Task: estimate the DFT-PBE result for rhombohedral MgSr3Si8 in No. 155.
Answer: volume 22.6 Å³ per atom

Task: estimate the DFT-PBE result for hexagonal CdPbSSe in No. 186 (-2.25% uniaxial strain along [0001]).
Answer: volume 29.3 Å³ per atom